{"compound": "clean MgO(100)", "system": "surface O atom (bonded to 5 Mg, and to Al of the adsorbate; 0.2 Å above the adsorbate-free surface's top heavy atom) beside intact adsorbed AlMe3, θ = 0.71 nm⁻²", "method": "r2SCAN+rVV10", "minimum O–Mg bond length [Å]": 2.18, "max. O-Mg bond distance [Å]": 2.37, "d(O–Al_ads) [Å]": 1.86}